r2SCAN+rVV10 run on otherwise H-terminated Si(110), band of the Ge-Si stretch of SiH3 bonded to Ge (mixed with the motion of the slab's own bonds; one mode per cell) at the reacting site before the step SiH3* → SiH* + H2(g) (at two bonded surface atoms (Ge-SiH3 and Ge-H)), simulation cell of 1.3 nm² finished: harmonic wavenumber = 342 cm⁻¹, harmonic wavenumber ν̃ of the deuterated analogue (D instead of H) = 330 cm⁻¹